Simulation summary

compound & space group & system & method & result \\
\hline
ν-DyBO$_{3}$ & - & gap: HSE06, wavelength: 589, thickness: 500 & r2SCAN with independent particles and HSE06's gap & variation of the optical absorption onset with polarisation 0.09 eV; absorption coefficient at 589 nm 0.00 per μm; theoretical maximum solar cell efficiency for a film 500 nm thick 0.0 %; independent-particle electronic dielectric constant 3.24; V$_{d}$ 64.7 \\
PbRbIO$_{6}$ & P6$_{3}$22 & gap: HSE06, wavelength: 589, thickness: 500 & r2SCAN with independent particles and HSE06's gap & variation of the optical absorption onset with polarisation 0.01 eV; absorption coefficient at 589 nm 0.00 per μm; theoretical maximum solar cell efficiency for a film 500 nm thick 0.6 %; independent-particle electronic dielectric constant 3.23; V$_{d}$ 23.6 \\
ordered Mg$_{0.2}$Zn$_{0.8}$Te & P3m1 & - & r2SCAN+rVV10 with independent particles and G0W0's gap & variation of the optical absorption onset with polarisation 0.13 eV; independent-particle electronic dielectric constant 6.53; theoretical maximum solar cell efficiency for a film 30 nm thick 1.6 %; absorption coefficient at 589 nm 0.00 per μm \\
CrTbGeO$_{5}$ & Pbam & gap: own, wavelength: 589, thickness: 500 & r2SCAN+U with independent particles and r2SCAN+U's gap & variation of the optical absorption onset with polarisation 0.04 eV; absorption coefficient at 589 nm 0.00 per μm; theoretical maximum solar cell efficiency for a film 500 nm thick 0.5 %; independent-particle electronic dielectric constant 4.36; V$_{d}$ 25.7 \\
As$_{2}$Se$_{2}$S & C2/m & - & r2SCAN with independent particles and HSE06's gap & variation of the optical absorption onset with polarisation 0.34 eV; independent-particle electronic dielectric constant 17.59; theoretical maximum solar cell efficiency for a film 500 nm thick 29.4 %; absorption coefficient at 589 nm 33.60 per μm \\
ordered Sr$_{0.5}$Ca$_{0.5}$O$_{2}$ & C2 & gap: HSE06, wavelength: 589, thickness: 500 & r2SCAN with independent particles and HSE06's gap & variation of the optical absorption onset with polarisation 0.21 eV; absorption coefficient at 589 nm 0.00 per μm; theoretical maximum solar cell efficiency for a film 500 nm thick 0.0 %; independent-particle electronic dielectric constant 2.97; V$_{d}$ 50.0 \\
Nb$_{2}$Cu$_{3}$O$_{8}$ & P$\bar{1}$ & - & r2SCAN+U with independent particles and r2SCAN+U's gap & variation of the optical absorption onset with polarisation 0.28 eV; independent-particle electronic dielectric constant 5.52; absorption coefficient at 589 nm 1.73 per μm; theoretical maximum solar cell efficiency for a film 30 nm thick 5.1 % \\
tetragonal WSrO$_{4}$ & - & gap: HSE06, wavelength: 589, thickness: 500 & r2SCAN with independent particles and HSE06's gap & variation of the optical absorption onset with polarisation 0.16 eV; absorption coefficient at 589 nm 0.00 per μm; theoretical maximum solar cell efficiency for a film 500 nm thick 0.0 %; independent-particle electronic dielectric constant 3.65; V$_{d}$ 40.7 \\
Y2Te4O11 & C2/c & gap: HSE06, wavelength: 589, thickness: 500 & r2SCAN with independent particles and HSE06's gap & variation of the optical absorption onset with polarisation 0.07 eV; absorption coefficient at 589 nm 0.00 per μm; theoretical maximum solar cell efficiency for a film 500 nm thick 0.0 %; independent-particle electronic dielectric constant 4.22; V$_{d}$ 28.2 \\
VO & Pmmn & gap: HSE06, wavelength: 589, thickness: 500 & r2SCAN+U with independent particles and HSE06's gap & variation of the optical absorption onset with polarisation 0.18 eV; absorption coefficient at 589 nm 0.00 per μm; theoretical maximum solar cell efficiency for a film 500 nm thick 0.3 %; independent-particle electronic dielectric constant 5.25; V$_{d}$ 20.4 \\
CsPaO3 & Pm-3m & gap: own, wavelength: 589, thickness: 500 & r2SCAN with independent particles and r2SCAN's gap & variation of the optical absorption onset with polarisation 0.00 eV; absorption coefficient at 589 nm 0.00 per μm; theoretical maximum solar cell efficiency for a film 500 nm thick 0.5 %; independent-particle electronic dielectric constant 4.67; V$_{d}$ 17.0 \\
ordered MgTe$_{0.5}$Se$_{0.5}$ & R3m & - & r2SCAN+rVV10 with independent particles and HSE06's gap & variation of the optical absorption onset with polarisation 0.31 eV; independent-particle electronic dielectric constant 4.84; theoretical maximum solar cell efficiency for a film 500 nm thick 5.4 %; absorption coefficient at 589 nm 0.00 per μm \\